First-principles data

Within DFT-r2SCAN, a (100) film of CuNiO2 (about 7 Å thick (on the ordered crystal's own axes), with Li for the outermost Cu) (remark: doubtful) is found to have an electron work function of 4.80 eV.

Ca2MgTe3 [Immm, #71] was studied in DFT-PBEsol (remark: doubtful), where its effective mass of electrons equals 0.36 m0.

Within DFT (LDA), a Fe substitutional on Cr in CrAl [Fd-3m, #227] (sublattice concentration 1/16) (remark: doubtful) is found to have a calculated E_gap (HOMO-LUMO) of 0.000 eV.

the (11-20) Cr2NbMoN4 surface [P3m1, #156] (5.6 Å slab) was studied in MACE-MPA-0 (machine-learned potential), where its surface energy σ equals 1.87 J/m².

SrCuO6I [P312, #149] was studied in SevenNet-l3i5 (machine-learned potential), where its polycrystalline shear modulus in the Voigt-Reuss-Hill approximation equals 36.06 GPa, its VRH Young's modulus equals 94.31 GPa, its C11 equals 165.0 GPa, its C12 equals 83.42 GPa, its C13 equals 44.78 GPa and its C33 equals 99.98 GPa.

The (101) surface of SrNi2Ge2 [I4/mmm] (7.6 Å film) was studied in r2SCAN+rVV10, where its electron work function equals 4.34 eV.

YBiO4 [C2/c, #15] was studied in DFT-HSE06, where its calculated energy band gap equals 2.48 eV.

the (100) RbMgMnCl6 surface [C2, #5] (6.5 Å slab) was studied in DFT-r2SCAN, where its surface energy σ equals 0.15 J/m².

MgTl2SiSe4 [I-42m, #121] was studied in TASK, where its hole effective mass (harmonic mean over directions) equals 0.703 m0.

Within DFT-r2SCAN, the neutral F vacancy in CuBiSF2 [Cmcm, #63] (30 atoms/cell) is found to have a mean radial displacement of the defect's first coordination shell (positive outward) of -0.017 Å and a greatest distance moved by any host atom of 0.731 Å.

ZrTaTiWC4 [Cm, #8] was studied in DFT-r2SCAN, where its K0 equals 298 GPa.

the (110) BaScAuTe3 surface [Cmcm, #63] (4.2 Å slab) was studied in DFT-HSE06 (remark: doubtful: the cells may differ in a second way, such as a distortion that only some of them made, so their differences needn't come from the stated change), where its E_vac − E_CBM equals 3.53 eV.

Sr4Ti2MoRuO12 [I4/mmm, #139] was studied in DFT-PBEsol, where its effective mass of electrons equals 0.58 m0.

A Fe substitutional on Pt in PtAu2 [I4/mmm, #139] (sublattice concentration 1/9) was studied in DFT-r2SCAN, where its spin polarization around the Fermi energy equals -16.55 % and its largest on-site spin moment equals 3.583 Bohr magnetons.

Within DFT-r2SCAN, Si at a substitutional site in bcc molybdenum (sublattice concentration 1/32) is found to have a cell length a of 3.144 Å, an average distance from the dopant site to its 8 nearest neighbors of 2.737 Å and a relative variation of the volume per atom of -0.681 %.

the (11-20) Hf4C2SbAs surface [P-6m2, #187] (8.4 Å slab) was studied in DFT-r2SCAN, where its surface energy σ equals 1.95 J/m².